Simulation summary

Formula & Case & Theory & Remark & Energy of the transition state relative to the neutral site alone and a free H atom [eV] & Energy of the final state relative to the neutral site alone and a free H atom [eV] \\
\hline
V_O near the orthorhombic Hf₀.₅Zr₀.₅O₂(100)/amorphous SiO₂ interface & 5.0 Å into the amorphous SiO2 from interface 1, total charge 0, reaction: Si-Si + a free H atom → Si• + H-Si, or a bridge of H & r²SCAN+rVV10 & one path at one site in one model; may include a change elsewhere in the stack; not checked against measurements & -0.14 & -1.68 \\